{"compound": "Tl8SeSBr4", "space_group": "I-4", "method": "DFT (r2SCAN)", "magnetic moment [μB per atom]": 0.00}
{"compound": "titanium dibromide", "space_group": "P63/mmc", "method": "optB86b-vdW", "magnetic moment [μB per atom]": 0.00}
{"compound": "CdZnGa3As3S2", "space_group": "Cmc21", "method": "DFT (r2SCAN)", "magnetic moment [μB per atom]": 0.00}
{"compound": "cesium neodymium sulfide CsNdS2", "space_group": "P63/mmc", "method": "r2SCAN+rVV10", "remark": "4f moments left out", "magnetic moment [μB per atom]": 0.00}
{"compound": "ZrTi2 intermetallic", "space_group": "C2/m", "method": "DFT (r2SCAN)", "magnetic moment [μB per atom]": 0.00}
{"compound": "Zn2Ga2O5", "space_group": "Imm2", "method": "DFT (r2SCAN)", "magnetic moment [μB per atom]": 0.00}
{"compound": "ordered GaTe0.25Se0.75", "space_group": "P3m1", "method": "r2SCAN+D4", "magnetic moment [μB per atom]": 0.00}
{"compound": "IrIn2 intermetallic", "space_group": "Fddd", "method": "DFT (r2SCAN)", "magnetic moment [μB per atom]": 0.00}
{"compound": "Mg3Be2N3F", "space_group": "P21/m", "method": "hybrid DFT (HSE06)", "magnetic moment [μB per atom]": 0.00}
{"compound": "KNaGdScS4", "space_group": "P21/m", "method": "DFT (r2SCAN)", "remark": "the magnetic order is undecided", "magnetic moment [μB per atom]": 0.88}
{"compound": "rhenium ruthenium aluminum germanide ReRu2Al3Ge2", "space_group": "P4/mmm", "method": "DFT (r2SCAN)", "magnetic moment [μB per atom]": 0.00}
{"compound": "Ag2CdGeS4", "space_group": "Pna21", "method": "DFT (r2SCAN)", "magnetic moment [μB per atom]": 0.00}